DFT results

Task: estimate the revTPSS result for SbGa3P4 (P3m1, trigonal) (remark: doubtful: it includes the strain energy of another functional's geometry).
Answer: formation energy from the elements -0.10 eV/atom

Q: What does r2SCAN meta-GGA give for ZrCo3B (Pm-3m, cubic) (cell parameters taken from ZrRh3B)?
A: The total magnetic moment per atom is 0.75 μ_B/atom.

Q: What does r2SCAN meta-GGA give for Co2IrAl3 (P4/mmm, tetragonal)?
A: The volume is 12.1 Å3/atom.

Q: What does HSE06 hybrid DFT give for PdAg3Zn4 (P4/mmm)?
A: The formation energy from the elements is -0.23 eV/atom.